{"compound": "2H-WS2", "space_group": "P63/mmc, hexagonal", "system": "Sb_W", "method": "r2SCAN+rVV10", "distance from the Sb atom to its nearest neighbour, S (charge 0) [Å]": 2.49, "displacement of the Sb atom from the lattice site (charge 0) [Å]": 0.14, "distance from the Sb atom to its nearest neighbour, S (charge -1) [Å]": 2.49, "displacement of the Sb atom from the lattice site (charge -1) [Å]": 0.12, "distance from the Sb atom to its nearest neighbour, S (charge -2) [Å]": 2.55, "displacement of the Sb atom from the lattice site (charge -2) [Å]": 0.05}